First-principles data

gas-phase reaction MoOCl → MoO + Cl by a collision-limit estimate on ωB97M-V//PBE0-D3(BJ) with Lindemann falloff (remark: not checked against measurements) → log10 of an upper bound on the rate constant in s⁻¹ (300 °C, in 100 Pa of N2) -32.3
gas-phase reaction BH2N(C(CH3)(NCH3))(CH3) → BH2N(C(CH3)(N))(CH3) + CH3 by a collision-limit estimate on ωB97M(2)//PBE0-D3(BJ) with Lindemann falloff (remark: not checked against measurements) → log10 of an upper bound on the rate constant in s⁻¹ (300 °C, in 100 Pa of N2) -11.1